{"formula": "La2YScO6(010)", "sg": "No. 14", "case": "8.9 Å thick film", "xc": "r2SCAN meta-GGA", "valence band maximum below the vacuum level [eV]": 5.60}
{"formula": "KTlCu2Cl4(100)", "sg": "No. 23", "case": "11.0 Å thick film", "xc": "r2SCAN meta-GGA", "avg. NN distance r_NN [Å]": 2.381, "distance between the top and bottom atomic planes of the slab [Å]": 10.11, "min. internuclear distance [Å]": 2.111}
{"formula": "ScGe2Sb3Te8", "sg": "Cm", "case": "sheet, 1 layer", "xc": "r²SCAN+rVV10", "remark": "doubtful", "valence band maximum below the vacuum level [eV]": 4.71}
{"formula": "K4BeP2", "sg": "No. 166", "case": "Ge at the P position, sublattice concentration 1/14", "xc": "EV93", "total spin moment m_s of the cell [μB]": 1, "maximum atom-resolved spin moment [μB]": 0.236}
{"formula": "BaSrRu2O6(100)", "sg": "No. 121", "case": "8.3 Å thick film", "xc": "HSE06 hybrid DFT", "remark": "doubtful", "theoretical band gap [eV]": 0.72}
{"formula": "CaVF5", "sg": "C2/c", "case": "Cl substituting for F (site 3 of 3), 1 in 20", "xc": "PBEsol+U", "total spin moment m_s of the cell [μB]": 8, "maximum atom-resolved spin moment [μB]": 1.863}
{"formula": "Ni3CuAl2(110)", "sg": "No. 123", "case": "8.2 Å thick film", "xc": "PET-OMat-S (machine-learned potential)", "E_surf [J/m2]": 1.64}
{"formula": "Pb4SnS4Se", "sg": "No. 12", "case": "neutral interstitial H atom, 30 atoms per supercell, pure elements as reference", "xc": "GGA-PBEsol", "E_form [eV]": 1.25}
{"formula": "Pb4Sn2Te5Se", "sg": "C2/m", "xc": "OFR2", "theoretical band gap [eV]": 0.46}
{"formula": "LaYO4(010)", "sg": "No. 8", "case": "5.9 Å thick film", "xc": "HISS", "theoretical band gap [eV]": 4.46}
{"formula": "Pd4CuIn", "sg": "C2/m", "case": "neutral Pd vacancy (next to 3 Cu, 2 In and 7 Pd), 36-atom cell, from the pure elements", "xc": "r2SCAN meta-GGA", "E_form [eV]": 1.18}
{"formula": "RbK2Br3", "sg": "No. 1", "xc": "GGA-PBEsol", "compression modulus [GPa]": 15}
{"formula": "ZrNb2CN2", "sg": "No. 164", "case": "Hf at the Zr position, sublattice concentration 1/4", "xc": "HSE06 hybrid DFT", "near-Fermi-level density of states (DOS, window half-width ≈ 0.4 eV) [states/eV per atom]": 0.300}
{"formula": "InGaAl2P4", "sg": "I-4", "case": "Ge substituting for Al (site 2 of 2), 1 in 10", "xc": "r2SCAN meta-GGA", "substitutional energy [eV]": 2.47}
{"formula": "CsTlIn2I4", "sg": "P2/m", "case": "K substituting for Cs, 1 in 4", "xc": "GGA-PBEsol", "substitutional energy [eV]": 0.03}
{"formula": "W2MoVSe8", "sg": "No. 25", "case": "neutral missing Se atom (site 4 of 4), 24-atom supercell", "xc": "r²SCAN+rVV10", "remark": "doubtful: the cells may be in different spin or electronic states, so their differences needn't come from the stated change", "near-Fermi-level density of states (DOS, window half-width ≈ 0.4 eV) [states/eV per atom]": 0.220}
{"formula": "CdZn5S3Se3", "sg": "No. 146", "case": "neutral missing Se atom, 24 atoms per supercell, pure elements as reference", "xc": "r2SCAN meta-GGA", "E_form [eV]": 3.15}
{"formula": "Co2P2O7", "sg": "No. 14", "case": "neutral missing O atom (site 1 of 4), 44-atom supercell", "xc": "r²SCAN+rVV10", "remark": "not the ground state", "total spin moment m_s of the cell [μB]": 24, "maximum atom-resolved spin moment [μB]": 2.690}
{"formula": "LaSnO", "sg": "P4/nmm", "case": "(100) surface, 6.1 Å film", "xc": "r2SCAN meta-GGA", "avg. NN distance r_NN [Å]": 2.515, "distance between the top and bottom atomic planes of the slab [Å]": 4.073, "min. internuclear distance [Å]": 2.268}
{"formula": "Sc4ZrN4", "sg": "No. 87", "case": "Bi at the Sc position, sublattice concentration 1/16", "xc": "GGA-PBEsol", "near-Fermi-level density of states (DOS, window half-width ≈ 0.4 eV) [states/eV per atom]": 0.360}
{"formula": "AgSbTe2(010)", "sg": "No. 12", "case": "4.3 Å thick film", "xc": "HSE06 hybrid DFT", "remark": "doubtful: it includes the strain energy of another functional's geometry", "E_surf [J/m2]": 0.13}
{"formula": "LiSrCrF6", "sg": "No. 149", "xc": "rev-vdW-DF2", "maximum atom-resolved spin moment [μB]": 2.792}
{"formula": "Pt2Ni8Ga(100)", "sg": "No. 12", "case": "12.3 Å thick film", "xc": "HSE06 hybrid DFT", "near-Fermi-level density of states (DOS, window half-width ≈ 0.2 eV) [states/eV per atom]": 0.214, "spin polarisation of the electronic states near the Fermi level [%]": -1.30, "maximum atom-resolved spin moment [μB]": 1.140}
{"formula": "Hf2Ta4C5", "sg": "No. 12", "case": "N at the C position (next to 6 Hf), sublattice concentration 1/15", "xc": "r²SCAN+rVV10", "remark": "doubtful: it includes the strain energy of another functional's geometry", "substitutional energy [eV]": -1.67}